Simulation summary

| compound | space group | functional | remark | E$_{f}$ [eV/atom] |
|---|---|---|---|---|
| Pd6Au5Ag | P2/m | PBEsol | - | -0.1 |
| trigonal ZrNb$_{2}$Pb$_{3}$O$_{9}$ | P$\bar{3}$m1 | PBEsol | - | -2.2 |
| Y2Pt4ZnPb3 | P-4m2 | r2SCAN | - | -0.5 |
| KZrTe2 | R3m | r2SCAN | - | -1.2 |
| orthorhombic InScGe | Cmcm | HSE06 | - | -0.5 |
| trigonal B$_{2}$NSb | P3m1 | optB88-vdW | doubtful: it includes the strain energy of another functional's geometry | 0.7 |
| CsBaH3 | Pm-3m | SevenNet-0 (machine-learned potential) | - | -0.4 |
| tetragonal Ni$_{12}$MnFe$_{3}$ | P4/mmm | r2SCAN+rVV10 | - | -0.2 |
| orthorhombic Ga$_{2}$NiSc$_{2}$ | Amm2 | r2SCAN | - | -0.6 |
| tetragonal RuZrSi | P4/nmm | r2SCAN | - | -0.9 |
| MnCo | R-3m | WC | not the ground state; doubtful: it includes the strain energy of another functional's geometry | 0.1 |
| monoclinic C$_{4}$MnNSe$_{5}$ | C2/c | rVV10 | - | 0.8 |
| Sr2MnF6 | Cmce | PBEsol | - | -3.3 |
| rhombohedral Sr$_{2}$SeI$_{2}$ | R$\bar{3}$m | r2SCAN+D3(BJ) | - | -2.3 |
| β2-UNa$_{2}$F$_{6}$ | - | r2SCAN | - | -3.6 |
| CsCl-type LaAg | Pm$\bar{3}$m | r2SCAN+SOC | doubtful: it includes the strain energy of another functional's geometry | -0.3 |
| tetragonal Pd$_{5}$YMgAsP | P4mm | PBEsol | - | -0.8 |
| cubic ordered MgZn$_{0.75}$Cd$_{0.25}$LaIn | P$\bar{4}$3m | HSE06 | - | -0.4 |
| monoclinic BiSn$_{3}$Ni$_{4}$ | Cm | r2SCAN | - | -0.2 |
| Lu2TeS | R-3m | PBEsol | - | -1.6 |
| rhombohedral GaSiP | R3m | r2SCAN | - | -0.3 |
| ZrPd2O6 | P-31m | mBEEF | - | -1.6 |
| tetragonal Bi$_{5}$Co$_{5}$V$_{4}$ | I$\bar{4}$ | OFR2 | doubtful: it includes the strain energy of another functional's geometry | 0.0 |
| cubic ordered Ge$_{0.875}$Sn$_{0.125}$ | P$\bar{4}$3m | optB88-vdW | doubtful: it includes the strain energy of another functional's geometry | 0.0 |